Calculated properties

Within DFT (r2SCAN), V3NiPt4 in Pmmm is found to have a maximum spin moment within an atomic sphere of 1.57 μB. Within r2SCAN+U+rVV10, K3AgMnCl6 in R-3c is found to have a maximum spin moment within an atomic sphere of 4.49 μB, a splitting between spin-up and spin-down bands averaged over the top 1 eV of filled states of 0.005 eV, a splitting between spin-up and spin-down bands averaged over the bottom 1 eV of empty states of 0.008 eV and a stabilization energy of the best altermagnetic state over the best competing magnetic state of -0.1 meV per magnetic atom. Within r2SCAN+U, MgNiO2 in R-3m is found to have a maximum spin moment within an atomic sphere of 1.69 μB. Within DFT (r2SCAN), Sc3Zr2Zn in P4/mmm is found to have a maximum spin moment within an atomic sphere of 0.36 μB. Y2MnSnO6 in R3 was studied in r2SCAN+U, where its maximum spin moment within an atomic sphere equals 4.19 μB. Cs4RbNp3O12 in I4/mmm was studied in r2SCAN+U, where its maximum spin moment within an atomic sphere equals 0.89 μB, its splitting between spin-up and spin-down bands averaged over the top 1 eV of filled states equals 0.018 eV, its splitting between spin-up and spin-down bands averaged over the bottom 1 eV of empty states equals 0.029 eV and its stabilization energy of the best altermagnetic state over the best competing magnetic state equals 0.0 meV per magnetic atom. Ca3Fe4P4 in I-43m was studied in DFT (r2SCAN), where its maximum spin moment within an atomic sphere equals 2.28 μB and its stabilization energy of the best altermagnetic state over the best competing magnetic state equals -154 meV per magnetic atom. Within r2SCAN+rVV10, CsCrP2SeS6 in C2 is found to have a maximum spin moment within an atomic sphere of 2.72 μB.